{"formula": "A-type gadolinium oxide", "case": "substitutional Zr on the Gd site, substituted fraction x = 1/12", "xc": "r2SCAN", "remark": "doubtful", "net magnetic moment of the simulation cell (spin only) [μB]": 76.2, "maximum spin magnetic moment on a single atom [μB]": 6.727}
{"formula": "SnCd4Se5", "sg": "I4/mmm, tetragonal", "case": "(100) slab, 6.0 Å thick", "xc": "r2SCAN+rVV10", "remark": "doubtful", "DOS near E_F (about ±0.2 eV) [states/eV per atom]": 0.267}
{"formula": "Zr2ScMg", "sg": "Pmm2, orthorhombic", "case": "neutral vacancy on the Zr sublattice (next to 2 Mg, 4 Sc and 6 Zr), calculated in a cell of 32 atoms", "xc": "r2SCAN", "DOS near E_F (about ±0.4 eV) [states/eV per atom]": 1.126}
{"formula": "SnIn5", "sg": "R32, rhombohedral", "case": "(10-10) slab, 9.9 Å thick", "xc": "LDA", "remark": "doubtful: it includes the strain energy of another functional's geometry", "specific surface energy [J m-2]": 0.48}
{"formula": "TaNb2WS8", "sg": "R3m", "case": "Br substituting for S (site 5 of 8), 1 in 24", "xc": "HSE06+D3(BJ)", "DOS near E_F (about ±0.4 eV) [states/eV per atom]": 0.411}
{"formula": "GaMo4S8", "sg": "F-43m, cubic", "case": "substitutional Se on the S site (3-fold site), Se doping level: 3.12%", "xc": "r2SCAN", "remark": "doubtful: the cells may differ in a second way, such as a distortion that only some of them made, so their differences needn't come from the stated change", "DOS near E_F (about ±0.4 eV) [states/eV per atom]": 0.338}
{"formula": "Ga2SSeTe", "sg": "Cm, monoclinic", "case": "(010) slab, 9.7 Å thick", "xc": "r2SCAN", "ionisation energy [eV]": 5.71}
{"formula": "Ga4AgAu3Y2", "sg": "P-4m2, tetragonal", "case": "neutral interstitial Y, 30-atom host supercell, chemical potentials taken from the elemental phases", "xc": "HSE06", "remark": "doubtful: it includes the strain energy of another functional's geometry", "E_form [eV]": 1.82}
{"formula": "Ti2WMn3", "sg": "P4/mmm", "case": "neutral W-on-Mn antisite (8-fold site), 24-atom cell, from the pure elements", "xc": "PET-OMat-S (machine-learned potential)", "E_form [eV]": 1.37}
{"formula": "CuPd2Zr", "sg": "Pmmn, orthorhombic", "case": "(100) slab, 4.6 Å thick", "xc": "rev-vdW-DF2", "work function [eV]": 4.72}
{"formula": "ReBaF6", "sg": "R-3m, rhombohedral", "xc": "r2SCAN", "remark": "doubtful", "average electron effective mass [m_0]": 4.17}
{"formula": "Al2PdFe2B2", "sg": "Cmmm, orthorhombic", "xc": "r2SCAN+rVV10", "magnetization M [μ_B/atom]": 0.44}